Relaxed structures from a DFT study of an O vacancy near the interface of SiO2 on Si(001) (model 3)

They can include metastable forms and reference structures, such as a clean host or a free molecule. Learned potentials proposed many of the starting structures, and made any amorphous part.

A reaction's end (H7O68Si133, charge +1), relaxed in r2SCAN:
208
Lattice="10.8886 0 0 0 10.8886 0 0.5359 0.1607 30.0152" pbc="T T T"
O 2.813 8.198 0.146
O 8.321 2.711 0.24
Si 4.4 4.109 0.627
Si 1.658 7.106 0.596
Si 3.933 9.319 0.617
Si 1.288 1.292 0.711
Si 9.141 9.102 0.738
Si 7.251 1.567 0.765
Si 9.436 3.781 0.822
Si 7.452 7.382 0.76
Si 2.819 5.415 1.839
Si 5.578 8.214 1.935
Si 2.834 0.04 1.963
Si 8.325 5.524 1.96
Si 0.093 8.212 1.962
Si 5.678 2.776 2.051
Si 8.302 10.849 2.089
Si 0.046 2.626 2.169
Si 4.229 1.391 3.323
Si 1.49 4.094 3.315
Si 4.221 6.768 3.253
Si 1.458 9.574 3.339
Si 6.985 4.17 3.392
Si 9.716 6.796 3.37
Si 6.841 9.571 3.401
Si 9.632 1.273 3.511
Si 2.854 8.159 4.628
Si 2.857 2.745 4.685
Si 0.164 5.44 4.73
Si 5.559 5.476 4.715
Si 8.28 8.174 4.682
Si 5.534 0.047 4.759
Si 8.294 2.744 4.752
Si 0.147 10.853 4.809
Si 1.504 1.383 6.085
Si 6.916 1.399 6.104
Si 4.21 4.102 6.069
Si 9.682 4.082 6.092
Si 1.521 6.822 6.059
Si 6.93 6.83 6.074
Si 4.175 9.524 6.055
Si 9.631 9.502 6.103
Si 5.562 2.755 7.448
Si 8.298 5.449 7.421
Si 2.862 5.464 7.44
Si 5.56 8.193 7.429
Si 11.019 8.152 7.429
Si 2.839 10.891 7.433
Si 8.286 10.905 7.445
Si 0.139 2.723 7.459
Si 4.199 1.379 8.777
Si 9.651 1.367 8.823
Si 1.504 4.088 8.8
Si 6.942 4.103 8.803
Si 4.219 6.828 8.813
Si 9.665 6.793 8.787
Si 1.47 9.532 8.792
Si 6.91 9.557 8.802
Si 8.287 8.16 10.114
Si 5.545 10.94 10.149
Si 2.867 2.73 10.162
Si 8.284 2.738 10.183
Si 11.022 5.432 10.15
Si 5.593 5.463 10.166
Si 2.839 8.194 10.165
Si 11.013 10.881 10.171
Si 1.512 1.357 11.514
Si 6.875 1.405 11.542
Si 4.242 4.093 11.525
Si 9.67 4.093 11.538
Si 1.495 6.786 11.506
Si 6.957 6.824 11.525
Si 9.618 9.505 11.489
Si 4.188 9.596 11.515
Si 10.958 8.098 12.826
Si 5.583 8.239 12.81
Si 8.211 10.852 12.81
Si 11.043 2.706 12.852
Si 2.902 5.458 12.873
Si 8.315 5.461 12.914
Si 2.848 10.928 12.948
Si 5.554 2.783 12.981
Si 9.592 1.319 14.077
Si 1.419 9.448 14.134
Si 1.549 4.067 14.2
Si 4.274 6.897 14.184
Si 6.968 4.155 14.341
Si 9.646 6.815 14.321
Si 6.884 9.538 14.26
Si 4.206 1.41 14.381
Si 10.893 10.777 15.4
Si 8.366 2.673 15.548
Si 2.844 8.2 15.515
Si 11.056 5.362 15.565
Si 5.807 5.829 15.633
Si 2.987 2.956 15.737
Si 8.267 8.218 15.651
Si 5.584 10.912 15.692
O 1.074 0.925 16.102
Si 4.346 4.524 16.733
Si 10.084 3.646 16.813
Si 1.693 6.623 16.801
Si 4.003 9.651 16.913
Si 9.425 9.769 16.922
Si 7.271 1.145 16.959
H 2.978 5.589 17.154
Si 0.808 2.023 17.268
O 2.312 2.67 17.258
Si 6.93 7.159 17.281
O 8.36 10.907 17.468
H 3.071 10.57 17.624
O 5.002 3.99 18.108
H 9.694 4.056 18.172
O 1.102 7.154 18.216
O 10.044 8.974 18.22
O 6.746 1.998 18.251
Si 5.373 8.546 18.401
O 11.204 1.205 18.566
Si 6.301 3.407 18.905
O 7.53 4.47 18.904
O 9.568 6.43 18.952
Si 10.637 7.658 18.972
Si 7.988 6.027 19.152
O 5.996 9.814 19.252
O 4.737 7.509 19.513
Si 10.912 1.212 20.16
O 5.791 3.159 20.391
O 9.32 1.134 20.501
O 11.073 8.104 20.455
O 0.643 2.587 20.702
O 7.729 6.321 20.734
Si 5.654 10.389 20.741
O 4.684 0.788 20.753
O 0.706 10.751 20.757
O 3.228 2.921 21.039
Si 4.542 7.651 21.133
Si 4.701 2.33 21.254
O 1.584 4.944 21.415
Si 10.95 9.411 21.413
O 7.042 10.851 21.396
O 3.022 7.237 21.475
O 4.897 9.186 21.53
Si 8.602 0.211 21.643
Si 1.76 3.325 21.602
O 9.364 9.67 21.644
O 5.51 6.662 21.95
Si 7.004 6.098 22.182
Si 2.33 6.05 22.336
O 6.981 4.536 22.625
O 5.22 2.499 22.776
O 0.806 9.141 22.807
O 8.773 0.93 23.067
O 1.495 2.814 23.104
O 3.486 5.228 23.112
O 7.685 6.955 23.37
O 1.354 6.672 23.452
Si 6.215 3.482 23.606
H 1.946 3.222 23.852
Si 0.661 8.033 23.978
O 10.008 7.71 24.227
O 7.232 2.549 24.438
Si 8.107 1.188 24.513
O 5.348 4.343 24.666
Si 3.928 5.104 24.656
Si 8.573 7.2 24.706
O 7.19 10.789 24.919
O 2.75 4.195 25.311
O 4.055 6.562 25.323
O 1.325 8.578 25.325
O 9.329 1.415 25.542
O 8.711 5.794 25.513
O 7.963 8.354 25.672
O 5.443 8.818 25.719
H 2.813 10.567 25.824
Si 6.888 9.543 25.924
O 0.76 2.688 26.163
Si 4.547 7.651 26.423
Si 2.14 9.42 26.442
Si 2.04 3.56 26.62
Si 10.162 2.228 26.656
O 9.353 3.599 26.991
Si 8.969 5.178 26.992
O 3.251 8.388 27.058
O 3.125 2.606 27.336
O 5.294 4.146 27.419
O 6.936 10.171 27.424
O 5.406 6.826 27.532
O 1.644 4.781 27.591
O 1.114 9.966 27.571
O 5.386 1.44 27.73
O 10.19 6.023 27.676
O 7.609 5.357 27.838
O 10.364 1.193 27.893
Si 4.577 2.809 28.011
Si 6.024 5.438 28.101
Si 6.157 0.223 28.486
Si 0.581 5.529 28.549
Si 11.03 10.766 28.584
O 9.917 9.738 29.178
O 1.372 6.733 29.284
H 7.7 7.306 29.343
O 5.096 10.188 29.292
O 7.215 0.919 29.484
O 4.423 3.099 29.601
O 10.91 4.451 29.607
H 2.34 2.387 29.723
O 5.762 5.354 29.707
O 0.95 0.331 29.907

A reaction's end (H7O68Si133, charge +1), relaxed in r2SCAN:
208
Lattice="10.8886 0 0 0 10.8886 0 0.5359 0.1607 30.0152" pbc="T T T"
O 2.814 8.194 0.148
O 8.321 2.708 0.239
Si 4.401 4.104 0.631
Si 1.658 7.101 0.597
Si 3.933 9.316 0.622
Si 1.291 1.287 0.711
Si 9.144 9.101 0.745
Si 7.251 1.564 0.764
Si 9.437 3.778 0.821
Si 7.455 7.381 0.767
Si 2.821 5.413 1.844
Si 5.58 8.214 1.94
Si 2.836 0.038 1.968
Si 8.33 5.523 1.965
Si 0.097 8.21 1.967
Si 5.681 2.773 2.054
Si 8.303 10.85 2.093
Si 0.048 2.623 2.168
Si 4.233 1.391 3.328
Si 1.491 4.091 3.318
Si 4.224 6.767 3.259
Si 1.461 9.573 3.346
Si 6.988 4.17 3.397
Si 9.72 6.796 3.377
Si 6.845 9.572 3.407
Si 9.634 1.274 3.515
Si 2.859 8.16 4.635
Si 2.862 2.748 4.692
Si 0.17 5.44 4.737
Si 5.563 5.478 4.721
Si 8.286 8.177 4.689
Si 5.539 0.049 4.765
Si 8.299 2.746 4.759
Si 0.15 10.857 4.815
Si 1.509 1.386 6.092
Si 6.923 1.401 6.112
Si 4.213 4.106 6.077
Si 9.688 4.085 6.1
Si 1.528 6.822 6.068
Si 6.936 6.834 6.081
Si 4.182 9.526 6.063
Si 9.636 9.506 6.111
Si 8.305 5.455 7.428
Si 0.138 8.155 7.435
Si 5.569 8.198 7.439
Si 2.846 10.894 7.44
Si 0.149 2.73 7.469
Si 5.569 2.76 7.454
Si 2.87 5.47 7.456
Si 8.294 10.91 7.456
Si 4.207 1.385 8.782
Si 9.662 1.375 8.833
Si 1.511 4.095 8.818
Si 6.949 4.11 8.809
Si 4.23 6.837 8.829
Si 9.674 6.798 8.795
Si 1.48 9.533 8.8
Si 6.919 9.561 8.816
Si 8.299 8.165 10.126
Si 5.552 0.06 10.158
Si 2.881 2.735 10.174
Si 8.297 2.754 10.188
Si 11.028 5.444 10.167
Si 5.608 5.471 10.179
Si 2.849 8.203 10.182
Si 11.026 10.885 10.178
Si 1.528 1.355 11.521
Si 6.889 1.418 11.54
Si 4.253 4.103 11.538
Si 1.503 6.796 11.527
Si 6.978 6.825 11.543
Si 9.635 9.51 11.499
Si 4.197 9.611 11.533
Si 9.67 4.113 11.555
Si 11.048 2.706 12.84
Si 5.592 8.239 12.807
Si 8.22 10.863 12.804
Si 2.916 5.466 12.892
Si 10.976 8.119 12.853
Si 5.591 2.807 12.985
Si 8.331 5.476 12.96
Si 2.857 10.939 12.979
Si 9.603 1.327 14.07
Si 1.523 4.067 14.204
Si 4.291 6.911 14.194
Si 1.448 9.444 14.183
Si 6.896 9.545 14.242
Si 4.247 1.436 14.385
Si 6.971 4.176 14.388
Si 9.685 6.827 14.362
Si 10.906 10.805 15.4
Si 8.396 2.681 15.554
Si 11.148 5.417 15.616
Si 2.837 8.147 15.559
Si 8.282 8.252 15.646
Si 3.104 3.091 15.667
Si 5.744 5.796 15.681
Si 5.604 10.91 15.683
O 1.071 1.006 16.09
Si 10.092 3.716 16.823
Si 7.267 1.166 16.946
Si 4.042 4.861 16.89
Si 1.944 6.436 16.928
Si 4.008 9.653 16.893
Si 9.437 9.798 16.933
Si 6.916 7.197 17.242
Si 0.721 2.022 17.286
O 2.372 2.538 17.353
O 8.367 10.941 17.506
H 3.075 10.585 17.589
O 6.592 2.087 18.125
H 2.831 2.874 18.143
O 4.755 4.077 18.187
H 9.68 4.051 18.199
O 10.127 8.944 18.161
O 1.171 7.036 18.262
Si 5.376 8.568 18.39
O 11.16 1.186 18.575
Si 6.155 3.487 18.823
O 7.401 4.534 18.788
O 9.555 6.422 18.894
Si 10.685 7.605 18.92
Si 7.96 6.058 19.093
O 6.013 9.819 19.263
O 4.737 7.522 19.497
Si 10.877 1.192 20.177
O 5.778 3.163 20.341
O 11.062 8.071 20.421
O 9.29 1.13 20.523
O 4.669 0.791 20.726
O 0.637 2.568 20.691
O 7.732 6.295 20.694
Si 5.639 10.389 20.743
O 0.674 10.727 20.745
O 3.211 2.919 20.922
Si 4.538 7.651 21.115
Si 4.691 2.34 21.205
O 1.576 4.922 21.421
Si 10.918 9.37 21.377
O 7.011 10.86 21.431
O 3.022 7.215 21.456
O 4.868 9.191 21.522
Si 1.769 3.306 21.579
O 9.328 9.633 21.593
Si 8.582 0.18 21.652
O 5.521 6.674 21.929
Si 7.011 6.092 22.146
Si 2.33 6.039 22.329
O 6.967 4.531 22.594
O 5.171 2.528 22.733
O 0.767 9.117 22.777
O 8.799 0.863 23.087
O 1.581 2.751 23.073
O 3.489 5.218 23.103
O 7.708 6.934 23.339
O 1.355 6.665 23.443
Si 6.198 3.477 23.57
H 1.996 3.185 23.828
Si 0.656 8.027 23.965
O 10.011 7.695 24.248
O 7.215 2.519 24.37
Si 8.096 1.168 24.508
O 5.348 4.327 24.653
Si 3.927 5.089 24.65
Si 8.567 7.185 24.695
O 7.169 10.781 24.924
O 2.747 4.177 25.298
O 4.052 6.545 25.322
O 1.339 8.598 25.29
O 9.301 1.425 25.548
O 8.698 5.783 25.51
O 7.94 8.34 25.649
O 5.424 8.81 25.722
H 2.828 10.567 25.846
Si 6.871 9.531 25.924
O 0.751 2.681 26.157
Si 4.533 7.637 26.423
Si 2.137 9.417 26.437
Si 2.033 3.554 26.613
Si 10.152 2.227 26.658
O 9.351 3.6 26.996
Si 8.964 5.179 26.993
O 3.232 8.368 27.053
O 3.119 2.605 27.337
O 5.293 4.14 27.417
O 6.928 10.157 27.424
O 5.394 6.818 27.533
O 1.635 4.781 27.576
O 1.096 9.953 27.556
O 5.381 1.433 27.73
O 10.186 6.026 27.673
O 7.604 5.359 27.838
O 10.359 1.187 27.889
Si 4.573 2.804 28.012
Si 6.019 5.433 28.102
Si 6.155 0.217 28.487
Si 0.578 5.527 28.544
Si 11.028 10.761 28.58
O 9.918 9.738 29.184
O 1.374 6.725 29.284
H 7.704 7.303 29.349
O 5.094 10.184 29.296
O 7.215 0.915 29.481
O 4.424 3.095 29.601
O 10.906 4.447 29.6
H 2.344 2.389 29.73
O 5.76 5.348 29.707
O 0.965 0.328 29.891

A reaction's end (H7O68Si133, charge +1), relaxed in HSE06:
208
Lattice="10.8886 0 0 0 10.8886 0 0.5359 0.1607 30.0152" pbc="T T T"
O 2.82 8.187 0.179
O 8.317 2.709 0.275
Si 4.408 4.115 0.642
Si 1.666 7.096 0.623
Si 3.937 9.31 0.646
Si 1.292 1.279 0.729
Si 7.25 1.563 0.788
Si 7.464 7.38 0.798
Si 9.152 9.104 0.764
Si 9.434 3.775 0.852
Si 2.832 5.415 1.865
Si 2.828 0.025 1.987
Si 8.328 5.518 1.992
Si 0.098 8.204 1.983
Si 5.584 8.209 1.961
Si 5.675 2.771 2.067
Si 8.304 10.846 2.11
Si 0.05 2.615 2.185
Si 4.226 1.385 3.337
Si 1.494 4.087 3.327
Si 4.227 6.765 3.277
Si 6.981 4.164 3.41
Si 9.72 6.791 3.39
Si 1.457 9.564 3.362
Si 6.844 9.568 3.419
Si 9.634 1.268 3.529
Si 2.855 8.153 4.645
Si 2.857 2.74 4.697
Si 0.169 5.433 4.741
Si 5.56 5.471 4.731
Si 8.282 8.169 4.694
Si 5.533 0.044 4.77
Si 8.293 2.739 4.763
Si 0.146 10.848 4.823
Si 1.504 1.379 6.093
Si 6.915 1.395 6.112
Si 4.208 4.097 6.078
Si 9.682 4.078 6.098
Si 1.522 6.815 6.069
Si 6.931 6.827 6.084
Si 4.176 9.521 6.064
Si 9.629 9.498 6.112
Si 8.299 5.445 7.423
Si 2.861 5.459 7.446
Si 11.018 8.146 7.431
Si 5.56 8.19 7.434
Si 2.839 10.887 7.436
Si 8.284 10.901 7.448
Si 0.137 2.719 7.462
Si 5.561 2.751 7.451
Si 4.199 1.376 8.776
Si 9.648 1.364 8.822
Si 1.502 4.085 8.8
Si 6.942 4.099 8.801
Si 4.217 6.825 8.813
Si 9.665 6.789 8.785
Si 1.468 9.528 8.789
Si 6.909 9.554 8.803
Si 11.021 5.431 10.145
Si 8.286 8.157 10.107
Si 5.544 10.938 10.145
Si 2.866 2.726 10.155
Si 8.281 2.735 10.178
Si 5.593 5.46 10.158
Si 2.836 8.191 10.159
Si 11.011 10.878 10.163
Si 1.511 1.352 11.5
Si 6.873 1.403 11.537
Si 4.241 4.089 11.511
Si 9.666 4.093 11.525
Si 1.492 6.785 11.499
Si 6.954 6.821 11.514
Si 9.617 9.502 11.478
Si 4.184 9.594 11.504
Si 11.04 2.703 12.829
Si 10.955 8.1 12.815
Si 5.578 8.236 12.791
Si 8.21 10.846 12.797
Si 2.903 5.455 12.855
Si 8.311 5.459 12.896
Si 2.845 10.924 12.932
Si 5.548 2.781 12.969
Si 9.594 1.319 14.054
Si 1.419 9.449 14.122
Si 1.544 4.064 14.171
Si 4.271 6.895 14.165
Si 6.876 9.533 14.24
Si 6.961 4.157 14.321
Si 9.637 6.814 14.3
Si 4.199 1.405 14.365
Si 10.886 10.779 15.382
Si 8.362 2.672 15.513
Si 11.054 5.362 15.525
Si 2.845 8.196 15.495
Si 5.804 5.833 15.613
Si 8.248 8.207 15.63
Si 2.969 2.949 15.711
Si 5.579 10.906 15.67
O 1.055 0.914 16.113
Si 4.341 4.514 16.698
Si 10.076 3.653 16.769
Si 1.691 6.612 16.771
Si 7.269 1.145 16.923
Si 4.007 9.642 16.895
Si 9.409 9.762 16.883
H 2.961 5.583 17.134
O 2.297 2.677 17.229
Si 0.793 2.036 17.253
Si 6.921 7.154 17.272
O 8.353 10.905 17.427
H 3.072 10.562 17.596
O 5.002 3.99 18.069
H 9.675 4.084 18.117
O 6.745 2.007 18.207
O 1.086 7.137 18.179
O 10.039 8.961 18.167
Si 5.369 8.544 18.396
O 11.183 1.26 18.571
Si 6.296 3.407 18.873
O 7.522 4.47 18.883
O 9.558 6.436 18.941
Si 10.63 7.658 18.935
Si 7.984 6.021 19.142
O 5.983 9.817 19.24
O 4.747 7.513 19.517
Si 10.904 1.241 20.164
O 5.778 3.153 20.353
O 11.076 8.127 20.406
O 9.317 1.163 20.519
O 4.676 0.79 20.738
O 0.641 2.603 20.723
O 7.729 6.302 20.724
Si 5.649 10.396 20.727
O 0.696 10.769 20.731
O 3.225 2.928 21.029
Si 4.556 7.66 21.135
Si 4.697 2.333 21.231
O 1.591 4.95 21.438
Si 10.941 9.424 21.372
O 7.038 10.861 21.371
O 3.042 7.233 21.476
O 4.897 9.198 21.522
Si 8.596 0.214 21.634
Si 1.767 3.332 21.612
O 9.356 9.675 21.595
O 5.538 6.695 21.961
Si 7.021 6.103 22.182
Si 2.338 6.063 22.346
O 6.966 4.545 22.629
O 5.223 2.503 22.746
O 0.784 9.151 22.769
O 8.761 0.89 23.077
O 1.522 2.81 23.111
O 3.486 5.246 23.133
O 1.358 6.704 23.445
O 7.738 6.941 23.361
Si 6.206 3.477 23.594
H 1.954 3.23 23.86
Si 0.67 8.069 23.963
O 10.028 7.744 24.264
O 7.226 2.54 24.41
Si 8.1 1.183 24.515
O 5.331 4.311 24.666
Si 3.927 5.098 24.672
Si 8.594 7.211 24.713
O 7.181 10.798 24.95
O 2.74 4.205 25.327
O 4.079 6.548 25.343
O 1.365 8.649 25.276
O 9.325 1.436 25.532
O 8.739 5.815 25.53
O 7.952 8.361 25.662
O 5.44 8.814 25.749
Si 6.882 9.546 25.943
H 2.85 10.598 25.893
O 0.764 2.682 26.181
Si 4.546 7.643 26.442
Si 2.151 9.436 26.449
Si 2.039 3.56 26.635
Si 10.16 2.228 26.657
O 9.361 3.605 26.994
Si 8.981 5.184 27.004
O 3.238 8.373 27.054
O 3.134 2.617 27.346
O 5.315 4.138 27.437
O 6.926 10.169 27.444
O 1.634 4.767 27.615
O 5.396 6.819 27.557
O 1.097 9.949 27.567
O 10.196 6.017 27.706
O 5.378 1.436 27.769
O 7.613 5.368 27.836
O 10.352 1.175 27.879
Si 4.581 2.814 28.031
Si 6.033 5.436 28.116
Si 6.156 0.22 28.514
Si 0.583 5.518 28.578
Si 11.028 10.761 28.583
O 9.928 9.739 29.206
O 1.385 6.71 29.317
O 5.106 10.184 29.33
H 7.716 7.293 29.383
O 7.215 0.916 29.508
O 4.413 3.12 29.613
O 10.905 4.451 29.639
O 5.78 5.347 29.721
H 2.38 2.381 29.77
O 0.962 0.345 29.887

A reaction's end (H7O68Si133, charge +1), relaxed in HSE06:
208
Lattice="10.8886 0 0 0 10.8886 0 0.5359 0.1607 30.0152" pbc="T T T"
O 2.822 8.186 0.179
O 8.319 2.709 0.274
Si 4.411 4.112 0.643
Si 1.668 7.094 0.622
Si 3.939 9.309 0.649
Si 1.297 1.279 0.729
Si 7.253 1.562 0.787
Si 7.468 7.381 0.803
Si 9.157 9.104 0.769
Si 9.437 3.775 0.85
Si 2.835 5.414 1.867
Si 2.832 0.025 1.991
Si 8.334 5.519 1.997
Si 0.103 8.204 1.987
Si 5.587 8.21 1.965
Si 5.679 2.77 2.069
Si 8.307 10.848 2.113
Si 0.053 2.615 2.185
Si 4.231 1.387 3.341
Si 1.498 4.087 3.33
Si 4.23 6.766 3.281
Si 6.985 4.165 3.415
Si 9.725 6.793 3.396
Si 1.462 9.564 3.368
Si 6.849 9.571 3.424
Si 9.637 1.272 3.532
Si 2.863 2.743 4.703
Si 0.176 5.435 4.748
Si 5.565 5.474 4.737
Si 2.862 8.155 4.652
Si 8.288 8.174 4.7
Si 5.54 0.048 4.775
Si 8.299 2.743 4.77
Si 0.15 10.852 4.828
Si 1.51 1.383 6.1
Si 6.922 1.399 6.119
Si 4.213 4.103 6.086
Si 9.689 4.083 6.105
Si 1.53 6.817 6.077
Si 6.937 6.832 6.09
Si 4.183 9.524 6.071
Si 9.635 9.503 6.12
Si 8.306 5.452 7.43
Si 0.138 8.151 7.437
Si 5.568 8.196 7.443
Si 2.846 10.891 7.443
Si 0.147 2.727 7.471
Si 5.568 2.757 7.456
Si 2.87 5.465 7.462
Si 8.292 10.907 7.46
Si 4.206 1.383 8.781
Si 9.659 1.373 8.832
Si 1.508 4.092 8.818
Si 6.947 4.107 8.806
Si 4.229 6.835 8.829
Si 9.673 6.796 8.793
Si 1.477 9.53 8.797
Si 6.917 9.56 8.816
Si 8.297 8.162 10.119
Si 5.55 0.058 10.153
Si 2.879 2.732 10.167
Si 8.293 2.75 10.182
Si 11.026 5.443 10.162
Si 5.606 5.469 10.172
Si 2.845 8.201 10.176
Si 11.023 10.881 10.17
Si 1.526 1.351 11.509
Si 6.885 1.417 11.534
Si 4.25 4.1 11.525
Si 9.664 4.112 11.542
Si 1.5 6.795 11.521
Si 6.974 6.824 11.531
Si 9.632 9.508 11.489
Si 4.191 9.61 11.521
Si 11.042 2.703 12.818
Si 10.971 8.12 12.841
Si 5.585 8.237 12.79
Si 8.216 10.857 12.791
Si 2.914 5.462 12.877
Si 8.324 5.474 12.944
Si 5.583 2.805 12.971
Si 2.852 10.937 12.964
Si 9.601 1.327 14.048
Si 1.514 4.065 14.175
Si 4.287 6.908 14.177
Si 1.444 9.446 14.169
Si 6.885 9.541 14.224
Si 9.674 6.828 14.342
Si 4.239 1.433 14.367
Si 6.961 4.178 14.367
Si 10.895 10.802 15.383
Si 8.387 2.68 15.52
Si 2.835 8.145 15.538
Si 3.087 3.091 15.641
Si 11.143 5.418 15.578
Si 8.26 8.242 15.626
Si 5.739 5.798 15.663
Si 5.597 10.907 15.661
O 1.05 0.988 16.102
Si 10.079 3.723 16.779
Si 7.26 1.169 16.914
Si 4.03 4.862 16.857
Si 1.937 6.431 16.895
Si 4.008 9.646 16.873
Si 9.417 9.791 16.899
Si 6.904 7.192 17.235
Si 0.705 2.034 17.268
O 2.355 2.557 17.31
O 8.358 10.942 17.468
H 3.074 10.578 17.562
O 6.587 2.1 18.084
H 2.83 2.871 18.096
H 9.66 4.071 18.148
O 10.115 8.931 18.114
O 4.744 4.077 18.151
O 1.152 7.022 18.223
Si 5.367 8.566 18.383
O 11.157 1.248 18.587
Si 6.139 3.488 18.795
O 7.383 4.537 18.776
O 9.544 6.425 18.882
Si 10.675 7.605 18.886
Si 7.954 6.053 19.087
O 5.995 9.818 19.25
O 4.734 7.525 19.494
Si 10.872 1.215 20.186
O 5.75 3.155 20.306
O 11.063 8.091 20.375
O 9.288 1.145 20.533
O 4.665 0.786 20.721
O 0.625 2.577 20.732
O 7.738 6.28 20.689
Si 5.635 10.387 20.732
O 0.668 10.739 20.722
O 3.2 2.908 20.937
Si 4.546 7.652 21.111
Si 4.684 2.335 21.192
Si 10.915 9.379 21.343
O 7.012 10.852 21.407
O 1.582 4.92 21.451
O 3.036 7.204 21.457
O 4.867 9.192 21.515
Si 8.578 0.177 21.643
Si 1.769 3.305 21.606
O 9.328 9.635 21.561
O 5.542 6.69 21.924
Si 7.023 6.093 22.145
Si 2.338 6.045 22.344
O 6.957 4.535 22.594
O 5.183 2.525 22.711
O 0.76 9.118 22.742
O 8.785 0.831 23.09
O 1.594 2.751 23.099
O 3.492 5.229 23.124
O 7.731 6.922 23.339
O 1.365 6.689 23.445
Si 6.195 3.471 23.56
H 1.993 3.195 23.853
Si 0.659 8.052 23.949
O 10.02 7.716 24.247
O 7.217 2.514 24.35
Si 8.096 1.166 24.507
O 5.337 4.297 24.652
Si 3.933 5.083 24.665
Si 8.581 7.195 24.695
O 7.169 10.793 24.954
O 2.743 4.189 25.318
O 4.083 6.533 25.334
O 1.346 8.65 25.259
O 9.309 1.446 25.531
O 8.727 5.805 25.523
O 7.942 8.352 25.639
O 5.431 8.806 25.75
Si 6.874 9.535 25.942
H 2.845 10.586 25.879
O 0.759 2.68 26.176
Si 4.537 7.631 26.437
Si 2.139 9.427 26.435
Si 2.037 3.555 26.631
Si 10.154 2.229 26.655
O 9.358 3.606 26.994
Si 8.977 5.185 27
O 3.22 8.357 27.037
O 3.132 2.616 27.348
O 5.316 4.133 27.433
O 6.924 10.157 27.443
O 1.632 4.768 27.604
O 5.385 6.812 27.555
O 1.09 9.945 27.554
O 10.195 6.018 27.698
O 5.378 1.43 27.766
O 7.61 5.372 27.833
O 10.348 1.171 27.872
Si 4.582 2.809 28.03
Si 6.029 5.432 28.114
Si 6.158 0.215 28.514
Si 0.582 5.519 28.572
Si 11.03 10.76 28.579
O 9.934 9.74 29.21
O 1.386 6.706 29.315
O 5.107 10.181 29.331
H 7.72 7.292 29.388
O 7.218 0.914 29.505
O 4.42 3.116 29.613
O 10.902 4.45 29.632
O 5.78 5.344 29.719
H 2.388 2.388 29.78
O 0.976 0.35 29.872
